Computed values

Formula  Symmetry  System  Method  Remark  Result
InGaZnO$_{4}$ (amorphous, low density, 4.75 g/cm³)  -  O atom (bonded to 1 Ga and 2 Zn at 1.77 to 1.96 Å), no defects, quench #7  r2SCAN with semicore states  such values missed their lab check; a learned potential made the glass  C_Q(¹⁷O) -4.43 MHz
amorphous oxide with a metal composition of In:Ga:Zn = 1:1:4  -  In atom (with a share of the trapped electrons; neighbours O at 2.04, 2.17, 2.28 and 2.33 Å; nearest metal In at 2.77 Å; 4.16 Å from the defect) at interstitial H (charge -1; as a hydroxyl; nearest metals Ga at 2.5 Å, Zn at 2.7 Å, In at 2.8 Å, Ga at 3.4 Å and Zn at 3.6 Å)  HSE06 on r2SCAN geometries  such values missed their lab check, which had only other elements; a learned potential made the glass; metals trap two of the electrons, and in HSE06 such forms are almost never as stable as charge +1; includes a lasting rearrangement of the glass  nuclear quadrupole interaction constant C_Q(¹¹⁵In) -326 MHz; asymmetry η$_{Q}$ of the quadrupole coupling tensor 0.19
Sn(NMe2)4 adsorbed on bare monoclinic ZrO2(-111)  -  molecularly adsorbed at 0.75 per nm²  RPBE-D3//r2SCAN+rVV10  not checked against measurements  E$_{ads}$ (negative for stable adsorption) -2.63 eV
methylated a-SiO$_{2}$ slab modeling SiOCH, bearing 2.8 Si-CH$_{3}$ groups and 1.4 OH groups per nm²  -  bis(cyclopentadienyl)dimethylhafnium adsorbed, 1.45 nm² periodic slab, gas held at 10 Pa  transition-state theory on rev-vdW-DF2//r2SCAN+rVV10  not checked against measurements; one patch of a glass that a learned potential made; the slab may have a lower form  log10 of the equilibrium fractional coverage by the intact molecule at 250 °C, ignoring reactions -8.5
reaction Rh(EtCp)(cod)* → Rh(cod)* + (EtCp)* on Rh(111)  -  cod: 1,5-cyclooctadiene  r2SCAN+rVV10//rev-vdW-DF2  the same calculation in rev-vdW-DF2 missed its lab check; the path may rise further; only an estimate, as no saddle converged; the slab's lower magnetic state isn't used  transition-state energy relative to the adsorbed reactant 0.65 eV; apparent activation barrier, referenced to the gas-phase reactant -1.31 eV
bare C54-phase TiSi$_{2}$(001)  -  tricarbonyl(trimethylenemethane)ruthenium adsorbed on a full inhibitor layer of butylphosphonic acid (bound by BuPO3H2 → PC4H10O3* + H*; 3.8 per nm²), lateral cell area: 1.57 nm²  r2SCAN+rVV10  not checked against measurements; the slab has a lower form  molecular adsorption energy, E(surface + molecule) − E(surface) − E(molecule) -0.73 eV
cleavage of the Si-N bond in Si(NH$_{2}$)$_{3}$-N(SiH$_{3}$)$_{2}$ (Si3N4 cluster model) by aqueous HF in the presence of HCl  -  3 additional explicit water molecules, 1 M preassociated etchant, associative pathway  ωB97M-V/C-PCM//B3LYP-D4  this method missed its lab check  Gibbs free energy of the reactant complex relative to the separated reactants at 25 °C -35.3 kJ/mol; relative Gibbs energy of TS1 (Si-O formation, 25 °C, separated reactants taken as zero) -21.0 kJ/mol; G(first intermediate, adduct) − G(separated reactants) at 25 °C -36.7 kJ/mol; free energy at 25 °C of the second activated complex (2 hydrogen transfers) relative to the sum of the individual reactant free energies -35.8 kJ/mol; G(INT2, adduct) − G(separated reactants) at 25 °C -93.0 kJ/mol; free energy of adduct intermediate IM3 with respect to the isolated reactants at 25 °C -76.4 kJ/mol
gas-phase dissociative electron attachment e⁻ + Ge(vinyl) → Ge⁻ + C2H3  -  -  CCSD(T)//ωB97X-D3(BJ)  not checked against measurements  thermochemical onset at 0 K 1.71 eV
InP  F$\bar{4}$3m  uniaxial tension along [111] superimposed on a constant hydrostatic tensile stress of 2 GPa, other stress components relaxed, stress and strain relative to the hydrostatic state  HSE06 on r2SCAN geometries  not checked against measurements  ideal tensile strength estimated at the r2SCAN peak strain 10.1 GPa
LuAu$_{3}$  Pmmn  r2SCAN-optimized geometry with lattice parameters a < c < b  PBEsol + Boltzmann transport with a constant relaxation time  the same calculation in r2SCAN missed its lab check on Hall coefficients for a constant mean free path; the mean Hall coefficient's sign depends on the scattering that is assumed  ordinary R$_{H}$ (B ∥ a, B → 0, 295 K) -2.99 ×10⁻¹⁰ m³/C; low-field Hall coefficient R$_{0}$ for H ∥ b at T = 295 K -2.73 ×10⁻¹⁰ m³/C; low-field ordinary Hall coefficient R$_{H}$ at 295 K for B ∥ c -0.098 ×10⁻¹⁰ m³/C; low-field ordinary Hall constant at 295 K, averaged over field directions (positive if hole-like) -1.94 ×10⁻¹⁰ m³/C
gas-phase dissociative ionization e⁻ + SnMe(OMe) → Sn(OMe) + CH3⁺ + 2 e⁻  -  -  PBE0-D3(BJ)//ωB97X-D3(BJ)  not checked against measurements  thermochemical onset at 0 K 12.41 eV
β-Si$_{3}$N$_{4}$(0001) with 6.0 NH$_{2}$/nm² and 6.0 NH/nm²  -  band of the symmetric N-H stretch of hydrogen-bonded NH2 bonded to Si (the lower in wavenumber of 2 such; 2 modes per cell) at the reacting site after the step N-MoF5* + N2H4 → N-MoF4(NHNH2)* + HF (earlier: MoF6 binds at N-H and loses F as HF; one surface proton had also moved), lateral cell size 1.5 nm²  r2SCAN+rVV10  the product may have lower forms  mean internuclear distance r of the bonds taking part in the stretch 1.015 angstrom; interatomic force constant along the bond axis, from the Cartesian Hessian 40.5 eV/Å²; hydrogen-bond length from H to F or N 2.13 Å
gaseous Cu(iPrCp)  -  -  ωB97M-V//PBE0-D3(BJ)  -  ground-state spin multiplicity, M = 2S + 1 1
the aqueous cleavage of the Si-Si bond of SiH2-Si on an edge of a ten-atom cage cut from silicon and capped with H, as on a (100) face (a cluster model of silicon) by water  -  3 further explicit waters, in pure water, direct path with no adduct  ωB97M-V/C-PCM//B3LYP-D4  this method missed its lab check; no saddle was found, so a constrained structure stands in for it  Gibbs energy of the first transition state relative to the separated reactants (Si-O forms, Si-Si breaks and 2 H transfers, 25 °C) 133.6 kJ/mol
clean Si(100) surface with the p(2×2) buckled-dimer reconstruction  -  one impact of a neutral 15 eV Ar atom, incident at 90° to the surface plane, undeflected path 1.79 and 0.84 Å from Si atoms at the top and 1.4 Å below it, respectively, target temperature 0 K, depth increasing inward from the highest host atom  r2SCAN molecular dynamics  one trajectory, not a mean  potential energy change at 204.1 fs 6.63 eV; potential energy change at 288.1 fs 5.08 eV
Mo native oxide, modeled as a-MoO$_{3}$ with 4.1 OH/nm²  -  reaction C4H9S* → C4H8 + SH* at a full inhibitor layer of butanethiol (bound by BuSH + OH* → C4H9S* + H2O; 4.1 per nm²), lateral cell area: 1.46 nm²  transition-state theory on HSE06-D3(BJ)//r2SCAN+rVV10  r2SCAN+rVV10 missed its lab check on layers' densities and losses; its electronic state is in doubt; may be too low, as electrons probably enter the slab's coarsely sampled conduction band; one patch of a glass that a learned potential made; the loss may only thin the layer  log₁₀ of the net reaction rate per surface site (s⁻¹) at 150 °C, side reactions ignored -10.4; log₁₀ of the net reaction rate per surface site (s⁻¹) at 250 °C, side reactions ignored -5.8; log₁₀ of the net reaction rate per surface site (s⁻¹) at 350 °C, side reactions ignored -2.7; log₁₀ of the net reaction rate per surface site (s⁻¹) at 450 °C, side reactions ignored -0.4
amorphous Al$_{2}$O$_{3}$ with 7.2 OH per 100 Å² of surface  -  reaction O-H* + MoCl5 → O-MoCl4* + HCl at a full inhibitor layer of methanesulfonic acid (bound by MeSO3H + OH* → CH3SO3* + H2O; 3.6 per nm²), less one molecule per cell,, lateral cell area: 1.11 nm²  optB88-vdW//r2SCAN+rVV10  not checked against measurements; one patch of a glass that a learned potential made; the slab has a lower form  ΔE$_{TS}$ (vs. separated reactants) -0.47 eV; E$_{TS}$ − E$_{IS}$, with the adsorbed state as initial state (IS) 0.73 eV; TS energy on the inhibited surface relative to that on the uninhibited surface, each at its best site 0.76 eV; overall reaction energy, separated reactants to separated products -0.76 eV
the aqueous cleavage of the Si-O bond of Si(OH)2-O in the ring Si(OH)2O(SiH2O)2 (a cluster model of strained SiO2) by OH⁻  -  3 further explicit waters, etchant at 1 mol/L, associative path  LC-ωPBE-D3(BJ)/SMD//B3LYP-D4  this method missed its lab check  Gibbs free energy barrier at 25 °C (largest rise from the reactants or any preceding minimum) 56.3 kJ/mol; base-10 logarithm of the per-bond Eyring rate in s⁻¹ at 25 °C and an etchant concentration of 1 mol L⁻¹ 2.9
monolayer GeS in the SnS structure  -  at +1% biaxial strain, in a form with the cell's two metals shifted opposite ways, on the polar form's lattice  r2SCAN+rVV10  not checked against measurements  energy difference ΔE relative to the polar phase 247.92 meV per 4-atom cell
amorphous HfO2 with 6.7 OH per nm²  -  reaction O-H* + MoO2Cl2 → O-MoO2Cl* + HCl (first ligand exchange), 1.19 nm² cell  transition-state theory on rev-vdW-DF2//r2SCAN+rVV10  r2SCAN+rVV10 missed its lab check on barriers; one patch of a glass that a learned potential made; the products lie above the transition state; the saddle may be that of another motion  log10[k(100 °C)/s⁻¹], starting from the adsorbed state 4.4; log10[k(200 °C)/s⁻¹], starting from the adsorbed state 6.7; log10[k(300 °C)/s⁻¹], starting from the adsorbed state 8.2; log10[k(400 °C)/s⁻¹], starting from the adsorbed state 9.2
wurtzite AlN with Sc on 25% of the cation sites, with the dopants filling adjacent basal planes in turn  -  stress-free, Al36Sc12N48 cell, lowest unconstrained path found for polarization reversal in 48 formula units  r2SCAN meta-GGA  not checked against measurements  barrier height for polarization switching 65.1 meV per formula unit
MoOCl$_{4}$(ad) → MoCl$_{4}$(ad) + O(ad) on β-Mo$_{2}$N(001) (Mo/N-terminated)  -  -  harmonic transition-state theory on optB88-vdW//rev-vdW-DF2  the same calculation in rev-vdW-DF2 missed its lab check on barriers; it probably has a faster way to split  log10 of the forward rate constant in s⁻¹ at 200 °C -1.6; log10 of the forward rate constant in s⁻¹ at 300 °C 1.0; log10 of the forward rate constant in s⁻¹ at 400 °C 2.8; 300 °C reverse rate constant per site at unit coverages, log10(k/s⁻¹) -2.5; log10 of the reactive sticking coefficient at 300 °C 0.0
one added water molecule (whole or as two hydroxyls) in amorphous In-Zn oxide (In:Zn = 2:1)  -  at a site beside a void where it rests at charge 0 as two hydroxyls, with O bonded to Zn at 2.05 Å, In at 2.16 Å, In at 2.22 Å, and O bonded to Zn at 1.93 Å, In at 2.12 Å  HSE06 (relaxed in HSE06)  a learned potential made the glass; not checked against measurements, and a related check on crystals missed; one site in one model; the glass itself moved as HSE06 relaxed it  total energy of the two-hydroxyl configuration minus that of the molecular configuration -0.21 eV
surface reaction Mo(cyclo[CCHCHCHCH])(CH$_{2}$CHCH$_{2}$)(CO)$_{2}$_ads → Mo(CH$_{2}$CHCH$_{2}$)(CO)$_{2}$_ads + cyclo[CCHCHCHCH]_ads on Mo(110)  -  -  harmonic transition-state theory on rev-vdW-DF2  this method missed its lab check on barriers  log10 of the forward rate constant in s⁻¹ at 200 °C 8.5; log10 of the forward rate constant in s⁻¹ at 300 °C 9.2; log10 of the forward rate constant in s⁻¹ at 400 °C 9.8; 300 °C reverse rate constant per site at unit coverages, log10(k/s⁻¹) 8.1